Formula; Space group; System; Theory; ¹⁷O principal hyperfine coupling constant (smallest in magnitude) [MHz]; ¹⁷O A-tensor eigenvalue of intermediate magnitude [MHz]; ¹⁷O principal hyperfine coupling constant (largest in magnitude) [MHz]; Core correction A1c to the ¹⁷O Fermi-contact hyperfine coupling [MHz]
monoclinic HfO2; P21/c; Ru on Hf's site, charge -1, spin 1/2, about C1 symmetry, nucleus: O with 3 Hf at 2.13 to 2.23 Å and 1 Ru at 2.23 Å, 2.23 Å from the atom with the most spin; HSE06 hybrid DFT; -3.86; -4.63; -10.5; 0.62
quartz (silicon dioxide); P3221; iron incorporated on the silicon sublattice, charge -2, spin 2, about C2 symmetry, nucleus: O with 2 Si at 1.60 to 1.61 Å, 3.54 Å from the atom with the most spin, mean of 2 alike; HSE06 hybrid DFT; 0.19; 0.19; -0.53; 0.01